Calculated properties

We ran TASK on r2SCAN+rVV10 geometries on γ-InSe:Cd (R3m) with 6.25% of In replaced by Cd (1.1 × 10^21 cm^-3) (bulk vdW solid, neutral dopant array, site coordinated by 3 Se plus 1 In in the lower half of the layer (z), undoped-host lattice parameters from r2SCAN+rVV10, site point group 3m, SOC off) (remark: the same calculation in HSE06 missed its lab check; another form is close in energy, and other methods may prefer it) and found that its computed change in the band gap (undoped host with as many holes in jellium) is 0.036 eV, its rise of the absorption edge (undoped host with as many holes in jellium) is 0.928 eV, its optical effective mass (undoped host with as many holes in jellium) is 0.699 m_e and its unscreened plasma energy (undoped host with as many holes in jellium) is 1.45 eV. We ran r²SCAN on a vanadium atom occupying a Ti lattice site in rutile (titania) (net spin moment: 0 μB for charge +1, 1 μB for charge 0) (remark: depends on the cell's size) and found that its mass-weighted displacement ΔQ between the charge states (+1/0) is 2.98 amu^½ Å and its largest displacement of an atom between the charge states (+1/0) is 0.17 Å. When Cl diffusion along the fcc Cu Σ3[1-10](111) STGB is calculated with r²SCAN (remark: this method missed its lab check), the activation energy including any defect formation (along [1-10]) is 1.36 eV, the activation energy including any defect formation (along [11-2]) is 1.36 eV, the activation energy in the easiest direction minus the bulk's is -0.08 eV and the activation energy in the easiest direction minus the bulk's, plus the segregation energy is -0.07 eV. When migration of F interstitials along the (011) twin boundary in NiSi with the MnP structure is calculated with r²SCAN (remark: not checked against measurements; some host atoms leave their sites in the lowest form; a path might leave an antisite behind), the migration barrier in the easiest direction minus the bulk's is 0.04 eV and the migration barrier in the easiest direction minus the bulk's, plus the segregation energy is -0.54 eV. When gaseous SnMe3(CH2tBu) (name: trimethyl(neopentyl)tin) is calculated with binary-encounter-Bethe (BEB) theory on G0W0 levels//ωB97X-D3(BJ) (remark: not checked against measurements), the electron energy at the peak of the ionization cross section is 68 eV. When the gas-phase abstraction Ru(Me-amd)2(CO)2 + CH3 → Ru(CH3NC(CH2)NCH3)(Me-amd)(CO)2 + CH4 (Me-amd: N,N'-dimethylacetamidinate) is calculated with ωB97X-D3(BJ), the Hirshfeld charge on the Ru in the first product is 0.42 e, the C-H distance (new bond in the second product) is 1.10 Å, the C-H Mayer bond order (new bond in the second product) is 1.00 and the Hirshfeld charge on the C in the second product is -0.17 e. We ran LAK on r2SCAN geometries on a Ga atom (bonded to 5 O; 3.68 Å from the defect) at an O vacancy (charge +2; the missing O was bonded to 1 In, 2 Ga and 1 Zn; nearest metals Zn at 2.2 Å, Ga at 2.3 Å, Ga at 2.4 Å, In at 2.5 Å and Zn at 3.4 Å) in In-Ga-Zn oxide (amorphous, 3:1:2 metal atomic ratio) (remark: such values missed their lab check; a learned potential made the glass) and found that its quadrupole coupling C_Q of ⁷¹Ga is 14.7 MHz. We ran HSE on diffusion of the O self-interstitial along the (111) twin boundary in monoclinic HfO2 (charge -2) (remark: the same calculation in r2SCAN missed its lab check; no finite-size charge correction; the two grains differ in potential) and found that its migration barrier (along [1-10]) is 1.80 eV, its migration barrier (in the plane, perpendicular to [1-10]) is 1.93 eV and its migration barrier in the easiest direction minus the bulk's is 1.56 eV. We ran r²SCAN on an O atom (bonded to 2 In and 2 Zn; 2.73 Å from the defect) at an O vacancy (charge +2; the missing O was bonded to 4 In; nearest metals In at 2.3 Å, In at 2.7 Å, In at 2.7 Å, In at 2.9 Å and In at 3.5 Å) in amorphous In-Zn oxide (In:Zn = 5:1) (remark: such values missed their lab check; a learned potential made the glass; includes a lasting rearrangement of the glass) and found that its quadrupole coupling C_Q of ¹⁷O is -1.05 MHz and its field-gradient asymmetry η is 0.39. We ran r²SCAN on the Be–vacancy complex (Be<sub>Ga</sub>–v<sub>As</sub>) in zinc blende gallium(III) arsenide (F-43m) (net spin moment: 0 μB for charge +2, 1 μB for charge +1) (remark: one charge is never the lowest (negative U); such values missed their lab check) and found that its emission width at 0 K (electron capture at charge +2) is 0.13 eV. We ran r2SCAN+rVV10 on a Hf atom (bonded to 4 F, and to 2 N of the surface) of intact adsorbed HfF4 on amorphous Si<sub>2</sub>N<sub>2</sub>O slab with 1.7 NH<sub>2</sub>/nm², 3.4 OH/nm² and 3.4 NH/nm² on its surface (at a coverage of 0.85/nm²) (remark: one small patch, and a learned potential made the glass; the surface is metastable, as it has a lower form) and found that its shortest bond length Hf-F is 1.91 Å, its longest bond length Hf-F is 1.98 Å, its bond length Hf-N (to the surface) is 2.41 Å and its height above the adsorbate-free surface's top heavy atom is 1.2 Å. When La diffusion by exchange with a vacancy in nickel monoaluminide (Pm-3m) (substitutional on the Ni site, paired with V_Ni) is calculated with RPBE on r2SCAN geometries (remark: the same calculation in r2SCAN missed its lab check; may not be converged with the cell's size), the activation energy of diffusion at a fixed vacancy concentration is 1.26 eV. We ran r²SCAN on wurtzite CdS (P6₃mc) in which 1.39% of the Cd sites hold Ga, a dopant density of 2.8×10²⁰ cm⁻³ (regular array of uncharged dopant atoms, r2SCAN+rVV10-optimized cell of the undoped host, spin-orbit effects omitted) (remark: not checked against measurements) and found that its shift on doping of the lowest level into which the valence band edge splits is -0.259 eV, its spectral weight of the lowest level into which the valence band edge splits is 9 %, its shift on doping of the second-lowest level into which the valence band edge splits is -0.002 eV and its spectral weight of the second-lowest level into which the valence band edge splits is 89 %. When the recoil ejection of F from the surface of initially bare Ge(100), with buckled dimers (p(2×2)), then modified (added F: 6.3 per nm²) (kick along the outward normal to the F atom, which has 1 F-Ge bond to the surface and is outermost, 1.28 nm² cell at 0 K, one trajectory after a recoil of 5.165 eV) is calculated with r2SCAN molecular dynamics, the magnetic moment within the F's atomic spheres (at 7.84 fs) is 0.00 μB, the magnetic moment within the F's atomic spheres (at 17.69 fs) is 0.00 μB, the magnetic moment within the F's atomic spheres (at 30.83 fs) is 0.49 μB, the magnetic moment within the F's atomic spheres (at 47.7 fs) is 0.61 μB and the magnetic moment within the F's atomic spheres (at 67.21 fs) is 0.62 μB. We ran rev-vdW-DF2 on an ordered monolayer of the phosphonic acid C11H26NO3P (R-PO(OH)2 → RPO3H* + ½ H2, R = 11-aminoundecyl) on clean Pt(111) single-crystal surface (remark: not checked against measurements; a small difference, which magnifies errors; at one density or more, includes a rearrangement of the surface) and found that its reaction energy per added molecule (on going from 4.28 to 5.00 per nm², negative if favourable) is -1.7 eV. When the Al–F complex (Al<sub>Ge</sub>–F<sub>O</sub>) in alpha-quartz germanium oxide (minimum-energy configuration at every charge state) is calculated with HSE (remark: the supercell may bias an open shell's anisotropy; its two charges lie on unlike sites or axes; not checked against measurements), the transition level above the valence band top at a hydrostatic volume change of -1.5% (+1/0) is 0.571 eV, the transition level above the valence band top at a hydrostatic volume change of +1.5% (+1/0) is 0.549 eV, the transition level above the valence band top at -2% biaxial strain in the (001) plane (+1/0) is 0.582 eV, the transition level above the valence band top at +2% biaxial strain in the (001) plane (+1/0) is 0.517 eV, the transition level above the valence band top at -1% strain under uniaxial stress along [100] in the most favourable orientation (+1/0) is 0.563 eV and the transition level above the valence band top at +1% strain under uniaxial stress along [100] in the most favourable orientation (+1/0) is 0.544 eV. We ran HSE on interstitial nitrogen near the interface between amorphous Al<sub>2</sub>O<sub>3</sub> and the underlying amorphous InGa<sub>3</sub>Zn<sub>2</sub>O<sub>8</sub> (0.7 Å into the amorphous InGa3Zn2O8 from interface 2, bonded to 1 In + 2 O at charge +3, bonded to 1 Ga + 1 O + 2 Zn at charge -1) (remark: one site in one model; includes a wider rearrangement of the stack; this method missed its lab check) and found that its effective correlation energy U (charge +1) is 0.14 eV and its effective correlation energy U (charge 0) is 0.83 eV. We ran r²SCAN on an O atom (bonded to 3 Ga; 2.44 Å from the defect) at interstitial H (charge -1; as a hydroxyl; nearest metals Ga at 2.4 Å, Ga at 2.5 Å, In at 2.6 Å, Ga at 3.0 Å and Ga at 3.1 Å) in indium gallium oxide (amorphous, 1 In per 5 Ga) (remark: such values missed their lab check; a learned potential made the glass; metals trap two of the electrons, and in HSE06 such forms are almost never as stable as charge +1) and found that its quadrupole coupling C_Q of ¹⁷O is 6.27 MHz and its field-gradient asymmetry η is 0.31. We ran harmonic transition-state theory on rev-vdW-DF2 on decomposition of adsorbed Co(PF<sub>3</sub>)<sub>3</sub> to adsorbed Co(PF<sub>3</sub>)<sub>2</sub> and adsorbed PF<sub>3</sub> on Co/Si-terminated CoSi<sub>2</sub>(110) (remark: this method missed its lab check on barriers) and found that its log10 of the forward rate constant in s⁻¹ (200 °C) is 3.9, its log10 of the forward rate constant in s⁻¹ (300 °C) is 5.4, its log10 of the forward rate constant in s⁻¹ (400 °C) is 6.5 and its log10 of the backward rate constant in s⁻¹ (300 °C, per site at unit coverages) is 2.8. We ran HSE06 on r2SCAN geometries on a Ga atom (bonded to 4 O; 3.16 Å from the defect) at interstitial H (charge +1; as a hydroxyl; nearest metals Ga at 2.5 Å, Ga at 2.6 Å, Ga at 2.6 Å, Ga at 3.1 Å and Ga at 3.2 Å) in In-Ga-Zn oxide (amorphous, 1:4:1 metal atomic ratio) (remark: such values missed their lab check; a learned potential made the glass) and found that its quadrupole coupling C_Q of ⁷¹Ga is 18.8 MHz. We ran PBEsol on HSE06 geometries on the Ti–Zr complex (Ti<sub>Al</sub>–Zr<sub>Al</sub>) in wurtzite aluminium nitride (P6<sub>3</sub>mc) (charge 0, spin 1, about Cs symmetry, nucleus: Al with 4 N at 1.88 to 1.91 Å, 3.02 Å from the atom with the most spin, mean of 2 alike) (remark: the ground state is unsure; the isotropic part lacks core polarization) and found that its isotropic ²⁷Al hyperfine coupling a is 5.77 MHz and its axial ²⁷Al hyperfine coupling b (A∥ = a + 2b) is 0.48 MHz. We ran rev-vdW-DF2 on COH_ads → CO_ads + H_ads on aluminum-terminated Ni<sub>2</sub>Al<sub>3</sub>(10-11) (remark: not checked against measurements) and found that its reaction energy (each species adsorbed separately) is -0.61 eV. We ran rev-vdW-DF2 on Me3SiNMe2/bare TaC(100) (molecularly adsorbed at 0.78 per nm²) (remark: the same calculation in r2SCAN+rVV10 missed its lab check) and found that its adsorption energy (negative if bound) is -1.11 eV. We ran ωB97M-V//ωB97X-D3(BJ) on the pre-reactive complex for the protonolysis reaction AlH(CH<sub>3</sub>)<sub>2</sub> + H<sub>2</sub>O<sub>2</sub> → AlH(CH<sub>3</sub>)(OOH) + CH<sub>4</sub> in the gas phase (spin singlet) (remark: not checked against measurements) and found that its enthalpy at 298 K relative to the separated reactants is -74.1 kJ/mol. We ran rev-vdW-DF2 on an ordered monolayer of the sulfonic acid C6H6O3S (R-SO3H → RSO3* + H*, R = phenyl, H* on a surface anion) on wurtzite ZnO, clean (10-10) surface (grafting density 2.39 molecules/nm², 2 per simulation cell) (remark: this kind of calculation missed its lab check; such changes were mostly too negative) and found that its change in work function on coating (the step in the vacuum level, with no band bending) is -0.68 eV. When the reaction Si-O + H2S → Si-SH + H-O of one molecule with one Si-O bond in amorphous SiO2 with one OH group to six Si (modelled as Si36O75H6) (at one 1.61 Å bond picked as typical, with the attacked Si bonded to 4 O, and the leaving O to 2 Si at an angle of 150° to the bond) is calculated with PBE0-D3(BJ) on r2SCAN+rVV10 geometries (remark: not checked against measurements; the glass is a bond-switching model), the energy of the molecule beside the bond before it reacts (relative to the free gas and the empty glass) is -0.48 eV. We ran LC-ωPBE + transition-state theory with a kT/h prefactor on a Si dangling bond (backed by two Si and one Ge, a centre of the Pb family) near the interface of SiO<sub>2</sub>/Si<sub>0.5</sub>Ge<sub>0.5</sub>(001) interface with the Si<sub>0.5</sub>Ge<sub>0.5</sub> strained to Si (0.9 Å into the Si0.5Ge0.5 from interface 1, total charge 0, reaction: Si• + HCl → Si-Cl + H) (remark: one path at one site in one model; a route with other bond changes is lower; the released atom ends up bonded, not free; the products have a lower arrangement; not checked against measurements) and found that its log10 of the zero-point-corrected reverse rate per second (at 125 °C) is 0.7 and its log10 of the zero-point-corrected reverse rate per second (at 400 °C) is 5.9. We ran r2SCAN molecular dynamics on one impact of a neutral 25 eV N atom on reconstructed bare β-Si<sub>3</sub>N<sub>4</sub>(0001) (impinging along the normal, 0.1 Å from the highest Si atom, its line 0.10 Å from an Si 0.6 Å down from the top and 1.66 Å from an N at the top, 0 K slab) (remark: one trajectory, not a mean) and found that its kinetic energy of the atoms that stay (at the run's end, after 248 fs) is 4.50 eV, its gain in potential energy (at the run's end, after 248 fs) is 5.93 eV and its energy carried off by the damping that stands for the surrounding solid (at the run's end, after 248 fs) is 11.30 eV. When V_O + H near the interface of a-HfO<sub>2</sub> on a-SiO<sub>2</sub> (in the amorphous SiO<sub>2</sub>, 1.5 Å away from interface 1) is calculated with r²SCAN (remark: one site in one model; the passivant doesn't stay bonded at the defect; its depth differs with its charge; not checked against measurements), the binding energy (positive if bound) relative to interstitial H 4.0 Å into the amorphous SiO2 (Fermi level at the VBM of amorphous HfO2) is 0.21 eV. We ran GGA-PBEsol on adsorbed atomic F on the (111) surface of Co (Fm-3m) (unreconstructed, with the B step (close-packed, with a triangular microfacet), on the vicinal (332) surface with terraces 11.3 Å wide, one F per 7.3 Å of step) (remark: the same calculation in r2SCAN+rVV10 missed its lab check) and found that its binding energy to the step (from its best terrace site to its best step site, positive if it gathers at steps) is 0.53 eV, its change in the step energy per length (on moving the F from the terrace to the step) is -73 meV/Å, its log10 of the ratio of its best step site's occupancy to its best terrace site's (dilute Boltzmann estimate at 25 °C) is 9.0, its log10 of the ratio of its best step site's occupancy to its best terrace site's (dilute Boltzmann estimate at 200 °C) is 5.7 and its log10 of the ratio of its best step site's occupancy to its best terrace site's (dilute Boltzmann estimate at 400 °C) is 4.0. We ran LDA on r2SCAN+rVV10 geometries on a shorted capacitor of polar (Pca21) HfO2 (001) between Ti-ended TiN(111) electrodes (8 cation planes thick, rock-salt TiN strained to fit the film, abrupt single-domain model, polarization counted from cubic fluorite, with 1/2 O added and 1/2 H added for each outermost cation at its top interface, polarized away from the top interface) (remark: not checked against measurements; includes any change in the interface's reconstruction) and found that its energy change from the stoichiometric interface (relative to O2 and H2 at 0 K, uncorrected) is -6.31 eV per OH added. We ran HISS + one-dimensional multiphonon theory with HSE06 coupling on the vacancy–H complex (v<sub>C</sub>–H<sub>i</sub>) in 4H-carborundum (P6<sub>3</sub>mc) (at a cubic (k) C lattice site, total spin moment 0 μB in the +1 charge state and 1 μB in the 0 charge state) (remark: other routes probably dominate; such values missed their lab check badly, and real capture can be far faster) and found that its direct multiphonon capture cross-section at 300 K (electron capture at charge +1) is 1.8e-18 cm².